Computed values

revPBE+D3(BJ) predicts that CdSnO2 (Cm) (Cm order with 33% unlike pairs) (remark: doubtful: it includes the strain energy of another functional's geometry) has a ΔE relative to the Cm ordered structure (100% unlike pairs) of 96.52 meV per atom.